Computed values

1. Ti2N in P4_2/mnm, Nb dissolved, Δμ_i ≤ 0 and vacancy E_f ≥ 0 as the only bounds on the rich limits, no limits from other compounds: PBEsol on r²SCAN geometries (remark: the same calculation in r2SCAN missed its lab check) equilibrium activation energy of diffusion by Ti vacancies, from its most stable site (Ti-rich) 6.76 eV, equilibrium activation energy of diffusion by Ti vacancies, from its most stable site (N-rich) 4.55 eV